Calculated properties

A15 Mo3Al in Pm-3n, Ge substituting for Al, 1 in 8 | RPBE | density of states within about 0.4 eV of the Fermi level: 0.468 states/eV per atom
Al2B4P3N3 in C2, monoclinic | r2SCAN+rVV10 (remark: doubtful) | density of states within about 0.4 eV of the Fermi level: 0.177 states/eV per atom
W3Mo2 in Fmmm, orthorhombic | PBEsol | density of states within about 0.4 eV of the Fermi level: 0.568 states/eV per atom
CuPt in P4/mmm, tetragonal | PBE (remark: doubtful) | density of states within about 0.4 eV of the Fermi level: 0.759 states/eV per atom